Computed values

Cu15Ge4 (#220) by r²SCAN => nearest-neighbour Cu–Ge distance 2.49 angstrom, d_NN(Cu–Cu) 2.50 angstrom
Au14CuSb (#38) by r²SCAN => d_NN(Au–Au) 2.86 angstrom, nearest-neighbour Cu–Au distance 2.86 angstrom, nearest-neighbour Au–Sb distance 2.91 angstrom
AgCuPd2 (#123) by r²SCAN => nearest-neighbour Pd–Cu distance 2.59 angstrom, d_NN(Ag–Ag) 2.82 angstrom
CsCr2TiO8 (C2/m) by r2SCAN+U => nearest-neighbour Cr–O distance 1.60 angstrom, nearest-neighbour Ti–O distance 1.94 angstrom, nearest-neighbour Cs–O distance 3.19 angstrom